r2SCAN meta-GGA gives an O atom (bonded to 2 Ga and 1 Zn; 3.66 Å from the defect) at an O vacancy with one H 2.3 Å away (charge -1; as H on metal; the missing O was bonded to 1 Ga and 3 Zn; the metals nearest to the vacant site are Ga at 1.5 Å, Zn at 1.7 Å, Zn at 1.7 Å, Zn at 2.6 Å and In at 3.4 Å) in amorphous In-Ga-Zn oxide (In:Ga:Zn = 1:3:6) (remark: such values missed their lab check; a learned potential made the glass; metals trap two of the electrons, and in HSE06 such forms are almost never as stable as charge +1) a quadrupole coupling C_Q of ¹⁷O of 4.59 MHz and a field-gradient asymmetry η of 0.52. r2SCAN meta-GGA gives a Sc_{Hf}-La_{Zr} pair in HfZrO4 in Pc, no. 7 (ferroelectric orthorhombic phase with alternating (001) planes of Hf and Zr, q = 0) (remark: such values missed their lab check) an initial-state O 1s binding-energy shift from the perfect crystal (one atom 1.4 Å from the defect's centre) of 2.96 eV, an initial-state O 1s binding-energy shift from the perfect crystal (one atom 2.1 Å from the defect's centre) of -0.12 eV, an initial-state O 1s binding-energy shift from the perfect crystal (one atom 2.2 Å from the defect's centre) of -0.18 eV, an initial-state O 1s binding-energy shift from the perfect crystal (one atom 2.6 Å from the defect's centre) of -0.28 eV, an initial-state O 1s binding-energy shift from the perfect crystal (one atom 2.7 Å from the defect's centre, the lower in value of 2 sorts there) of -0.20 eV and an initial-state O 1s binding-energy shift from the perfect crystal (one atom 2.7 Å from the defect's centre, the higher in value of 2 sorts there) of 2.70 eV. r2SCAN meta-GGA gives ZnO in P63mc (wurtzite structure, under a constant hydrostatic pressure of 8 GPa, in tension along [2-1-10], other stresses relaxed, stress and strain counted from the hydrostatic state) a true tensile stress (at 1% tensile strain) of 1.04 GPa, a true tensile stress (at 2.5% tensile strain) of 2.44 GPa, a true tensile stress (at 5% tensile strain) of 4.62 GPa, a true tensile stress (at 7.5% tensile strain) of 6.65 GPa, a true tensile stress (at 10% tensile strain) of 8.43 GPa and a true tensile stress (at 12.5% tensile strain) of 9.60 GPa. r²SCAN on r²SCAN+rVV10 geometries gives a surface Y atom (bonded to 5 O, and to Cl of the adsorbate; 1.2 Å below the adsorbate-free surface's top heavy atom) beside reacted HfCl4 (split into Cl3Hf (on O and Y) and Cl (on Y)) on hydroxylated cubic bixbyite Y2O3(111) (3.1 bridging OH/nm²) (surface coverage 0.52 nm⁻²) (remark: other products may be lower) a Bader charge of Y (ground state) of 2.16 e and a Bader charge of Y (with the core hole, counting its charge) of 2.46 e. r2SCAN meta-GGA gives a N_{O}-Hf_{La} pair in A-La2O3 (charge -2, at a 4-fold site of O, C1 but nearly Cs symmetry, atom: the defect's N, with 1 Hf, 3 La and 1 O as neighbours) a single-atom (Einstein) wavenumber (stiffest axis, with all other atoms held) of 645 cm-1, a single-atom (Einstein) wavenumber (middle axis, with all other atoms held) of 401 cm-1 and a single-atom (Einstein) wavenumber (softest axis, with all other atoms held) of 314 cm-1. ωB97M-V/C-PCM//B3LYP-D4 predicts that the cleavage of the Si–O bond by HF in water for the SiF3-OSiH3 cluster model of SiO2 (1 M etchant, 2 more waters treated explicitly, associative channel) (remark: this method missed its lab check) has a Gibbs energy of the reactant complex relative to the separated reactants (25 °C) of 29.6 kJ/mol, a Gibbs energy of the first transition state relative to the separated reactants (Si-F forms and H transfer, 25 °C) of 40.5 kJ/mol, a Gibbs energy of the first intermediate relative to the separated reactants (adduct, 25 °C) of 29.4 kJ/mol, a Gibbs energy of the second transition state relative to the separated reactants (Si-O forms and H transfer, 25 °C) of 59.1 kJ/mol, a Gibbs energy of the second intermediate relative to the separated reactants (adduct, 25 °C) of 15.5 kJ/mol and a Gibbs energy of the third transition state relative to the separated reactants (Si-O breaks, 25 °C) of 41.6 kJ/mol. HSE06 hybrid DFT gives the point defect W_{Al} in alpha-Al2O3 in R-3c, no. 167 (spin magnetic moments of 3 and 2 μB in charge states 0 and -1, respectively) (remark: a lower state was found) a mass-weighted displacement ΔQ between the charge states (0/-1) of 2.27 amu^½ Å and a largest displacement of an atom between the charge states (0/-1) of 0.15 Å. ωB97M-V//ωB97X-D3(BJ) predicts that the gas-phase dissociative electron attachment e⁻ + GeMe3(NiPr2) → GeMe3⁻ + NiPr2 (remark: not checked against measurements) has a thermochemical threshold energy at 0 K of 1.91 eV. rev-vdW-DF2 predicts that Ru(C6H6)(chd) adsorbed on Al-terminated RuAl(100) precovered with 16.1 H per nm² (1.61 nm² cell, chd: 1,3-cyclohexadiene) (remark: this method missed its lab check on clean surfaces) has an adsorption energy (negative if bound) of -1.73 eV. RPBE//rev-vdW-DF2 predicts that CH3C(CH2)CH2 adsorbed on Al/Cu-terminated η2-CuAl(001) (axes b < c < a) (remark: the same calculation in rev-vdW-DF2 missed its lab check) has a formation energy (against CH4(g) and H2(g)) of 3.55 eV. rev-vdW-DF2 gives adsorbed cyclo-CCH(O)CH2CH2CCHCHCH2 on the (100) surface of rhodium (remark: this method missed its lab check) a formation energy (against H2O(g), CH4(g) and H2(g)) of 6.44 eV. r²SCAN+rVV10 gives the reaction H(surface) + HF(g) → F(surface) + H2(g) on diamond(100)-(2×1), with one H on each dimer atom, after replacing 4.0 H per nm² by F (periodic surface cell, 1.01 nm² in area) (remark: this method missed its lab check on metals) a mean reaction energy (from zero up to this coverage) of 0.66 eV and a mean reaction energy (from 1.0 per nm² up to this coverage) of 0.66 eV. r2SCAN meta-GGA predicts that H_i defect in amorphous In-Sb oxide, cation ratio In:Sb = 5:1 (remark: a learned potential made the glass; not checked against measurements; leaves out levels buried in the valence band; some of its traps are shallow in r2SCAN, and may ionise in a larger cell) has a standard deviation over sites of the filled Kohn-Sham defect level (charge -1, as a hydroxyl beside two trapped electrons) of 0.34 eV. HISS predicts that the point defect B_{Be} in wurtzite BeO in P63mc, no. 186 (spin magnetic moments of 0 and 1 μB in charge states +1 and 0, respectively) (remark: one charge is never the lowest (negative U); this method missed its lab check) has a transition level above valence band (+1/0) of 8.84 eV and a transition level below conduction band (+1/0) of 2.00 eV. r²SCAN ΔSCF gives a S_{Ge}-P_{Ge} pair in α-Ge (at the measured lattice, charge +1, atom: P with 3 Ge at 2.34 to 2.35 Å, part of the defect) (remark: such values missed their lab check, which had only other elements; one k-point can split like atoms by about 0.3 eV) a core-level P 2p binding-energy shift (relative to P on Ge's site at charge +1) of -1.15 eV, an initial-state part of the P 2p shift (relative to P on Ge's site at charge +1) of -1.29 eV and a final-state (screening) part of the P 2p shift (relative to P on Ge's site at charge +1) of 0.14 eV. DD-PBE0 on HSE06 geometries gives vanadium (V, which isn't a vacancy) on Si's site next to interstitial F in 4H-SiC in P63mc (4H polytype, charge +1, spin 1/2, on the quasi-cubic site of Si, about C1 symmetry, nucleus: Si with 4 C at 1.82 to 1.97 Å and 1 V at 2.57 Å, 2.57 Å from the atom with the most spin) a net spin on the atom (in its Voronoi cell) of 0.015 electrons. ωB97X-D3(BJ) predicts that the product complex of the gas-phase ligand exchange Rh(hfac)(CO)2 + SiH2Cl2 → RhH(CO)2 + SiHCl2OC(CF3)(CHC(CF3)(O)) (singlet; hfac: hexafluoroacetylacetonate) has a Rh-O distance (bond that the reaction breaks) of 2.95 Å, a Rh-O Mayer bond order (bond that the reaction breaks) of 0.03, a Si-H distance (bond that the reaction breaks) of 4.74 Å, a Si-H Mayer bond order (bond that the reaction breaks) of 0.00, a Rh-H distance (bond that the reaction forms) of 1.60 Å and a Rh-H Mayer bond order (bond that the reaction forms) of 0.82. rev-vdW-DF2 with HSE06 band edges gives the point defect Be_{Cd} in sphalerite-type CdTe (each chemical potential set to the energy per atom of the pure element) (remark: not checked against measurements) a formation energy with Fermi level in mid gap of 0.23 eV and a most stable charge with Fermi level in mid gap of 0.00 e. binary-encounter-Bethe (BEB) theory on G0W0 levels//ωB97X-D3(BJ) gives gaseous SnCl3(OEt) (name: trichloro(ethoxo)tin) (remark: not checked against measurements) an electron-impact ionization rate coefficient (Maxwellian electrons, kT = 2 eV) of 2.9e-16 m³/s, an electron-impact ionization rate coefficient (Maxwellian electrons, kT = 3 eV) of 3.1e-15 m³/s, an electron-impact ionization rate coefficient (Maxwellian electrons, kT = 5 eV) of 2.4e-14 m³/s and an electron-impact ionization rate coefficient (Maxwellian electrons, kT = 10 eV) of 1.4e-13 m³/s. harmonic transition-state theory on rev-vdW-DF2 predicts that the reaction CoCp(CO)2* → Co(CO)2* + (Cp)* on Co/Si-terminated CoSi(100) precovered with 14.1 Si per nm² (slab area 1.56 × 10⁻¹⁴ cm² per cell) (remark: this method missed its lab check on clean surfaces' barriers; the barrier may be too high, as the path starts above the reactants' lowest state; the surface itself rearranges; DFT didn't follow the whole path; may be too fast, as any rise to the separated fragments isn't counted) has a log10 of the reaction probability per collision from the gas (300 °C) of -0.1. rev-vdW-DF2 predicts that a single Mg adatom on Si(111), with one F on each top Si atom (remark: the same calculation in r2SCAN+rVV10 missed its lab check on metal adatoms; an idealized termination) has an adsorption energy from the free atom (negative if bound) of -0.743 eV. rev-vdW-DF2 predicts that an Y adatom on bare InP(110) (remark: the same calculation in r2SCAN+rVV10 missed its lab check on barriers; the adatom is metastable, as it's lower once it enters or rearranges the surface; it may sink or react before it hops; it lies within the top layers, so is no ordinary adatom) has a hopping diffusion barrier in the easiest direction of 0.660 eV and a hopping diffusion barrier in the second easiest direction of 1.317 eV. HSE06 on r²SCAN geometries gives an O atom (bonded to 2 In, 1 Ga and 1 Zn at 1.94 to 2.24 Å) in amorphous In-Ga-Zn oxide (In:Ga:Zn = 1:3:2) (defect-free, quenched sample 8) (remark: such values missed their lab check; a learned potential made the glass) a quadrupole coupling C_Q of ¹⁷O of -2.87 MHz. HSE06 hybrid DFT predicts that Hf on Si's site next to N on O's site in alpha-quartz SiO2 in P3221 (in its lowest form at each charge) (remark: the pair may not be bound; not checked against measurements) has a transition level above valence band (+1/0) of 1.66 eV, a pressure coefficient of the transition level's height above the valence band (+1/0) of 95 meV/GPa and a pressure coefficient of the transition level's depth below the conduction band (+1/0) of 10 meV/GPa.